Computed values

Ga4Al2N5P (Cm, monoclinic), neutral vacancy on the N sublattice (V_N) (site 3 of 5), simulation box of 36 atoms; LDA (remark: doubtful); cell spin magnetic moment 0.371 μB; highest spin moment of any atom 0.064 μB
(100) YPd2Si2 surface (I4/mmm, tetragonal), 10.2 Å thick film; MS-PBEl; N(E) within ~0.2 eV of EF 0.568 states/eV per atom
(010) Ga2S2Te surface (Cc, monoclinic), 6.9 Å thick film; HSE06; specific surface energy 0.50 J/m2
(100) Pt2Al surface (Pnma, orthorhombic), 10.8 Å thick film; LDA (remark: doubtful: it includes the strain energy of another functional's geometry); specific surface energy 2.24 J/m2
HfGe2 (hafnium digermanide) (Cmcm, orthorhombic); MACE-MPA-0 (machine-learned potential); heat of formation -0.50 eV per atom
Nb3VGa2C2 (P3m1, trigonal); r2SCAN; N(E) within ~0.4 eV of EF 0.442 states/eV per atom
Fe2CoAuN (P4/mmm, tetragonal); PET-OMat-S (machine-learned potential); volume 11.5 Å³ per atom
(010) MgInBr3 surface (Pnma, orthorhombic), 3.9 Å thick film; HSE06; average nearest-neighbor distance 2.609 Å; distance between the top and bottom atomic planes of the slab 3.141 Å; minimum distance between any two atoms 2.477 Å